Computed values

reaction Ru(PhEt)(chd)(g) + 37/2 O2(g) → Ru(s) + 14 CO2(g) + 9 H2O(g), PhEt: ethylbenzene, chd: 1,3-cyclohexadiene by rev-vdW-DF2 (remark: this method missed its lab check, putting depositions too far uphill) → reaction energy without zero-point or thermal corrections -76.82 eV, ΔG at 200 °C with each gas at 1 bar -78.53 eV, ΔG at 300 °C with each gas at 1 bar -78.98 eV, ΔG at 400 °C with each gas at 1 bar -79.44 eV
reaction WH2Cp2(g) + 26 O3(g) → W(s) + 10 CO2(g) + 26 O2(g) + 6 H2O(g) by RPBE//rev-vdW-DF2 (remark: this method missed its lab check, putting depositions too far uphill) → reaction energy without zero-point or thermal corrections -93.18 eV, ΔG at 200 °C with each gas at 1 bar -102.97 eV, ΔG at 300 °C with each gas at 1 bar -105.15 eV, ΔG at 400 °C with each gas at 1 bar -107.27 eV
reaction Ni(tmeda)Cl2(g) + 3/2 [Al(N(CH3)2)3]2(g) → NiAl(s) + 2 Al(N(CH3)2)2Cl(g) + tmeda(g) + 5 CH3NCH2(g) + 5/2 H2(g), tmeda: tetramethylethylenediamine by optB88-vdW//rev-vdW-DF2 (remark: this method missed its lab check, putting depositions too far uphill) → reaction energy without zero-point or thermal corrections 7.66 eV, ΔG at 200 °C with each gas at 1 bar 0.16 eV, ΔG at 300 °C with each gas at 1 bar -1.18 eV, ΔG at 400 °C with each gas at 1 bar -2.52 eV
reaction Pt(MeCp)(CH3)3(g) + 4 chd(g) → Pt(s) + MeCpH(g) + 4 C6H6(g) + 2 H2(g) + 3 CH4(g), MeCpH: 1-methylcyclopentadiene, chd: 1,3-cyclohexadiene by rev-vdW-DF2 (remark: this method missed its lab check, putting depositions too far uphill) → reaction energy without zero-point or thermal corrections -4.07 eV, ΔG at 200 °C with each gas at 1 bar -7.43 eV, ΔG at 300 °C with each gas at 1 bar -8.00 eV, ΔG at 400 °C with each gas at 1 bar -8.58 eV
reaction Mo(C6H6)2(g) → Mo(s) + C6H6(g) + 3 C2H2(g) by r2SCAN+rVV10//rev-vdW-DF2 (remark: this method missed its lab check, putting depositions too far uphill) → reaction energy without zero-point or thermal corrections 6.00 eV, ΔG at 200 °C with each gas at 1 bar 3.22 eV, ΔG at 300 °C with each gas at 1 bar 2.69 eV, ΔG at 400 °C with each gas at 1 bar 2.16 eV
Mo(C6H6)2(g) + Si2Cl6(g) + 3 H2(g) → MoSi2(s) + 2 C6H6(g) + 6 HCl(g) by optB88-vdW//rev-vdW-DF2 (remark: this method missed its lab check, putting depositions too far uphill) → reaction energy without zero-point or thermal corrections 1.96 eV, ΔG at 200 °C with each gas at 1 bar -0.21 eV, ΔG at 300 °C with each gas at 1 bar -0.66 eV, ΔG at 400 °C with each gas at 1 bar -1.10 eV
reaction 5 Mo((CH3)3CN)2(N(CH3)2)2(g) + Si3H8(g) → Mo5Si3(s) + 10 CH3C(CH2)CH3(g) + 20 HCN(g) + 29 H2(g) by optB88-vdW//rev-vdW-DF2 (remark: this method missed its lab check, putting depositions too far uphill) → reaction energy without zero-point or thermal corrections 40.81 eV, ΔG at 200 °C with each gas at 1 bar -2.24 eV, ΔG at 300 °C with each gas at 1 bar -9.64 eV, ΔG at 400 °C with each gas at 1 bar -17.10 eV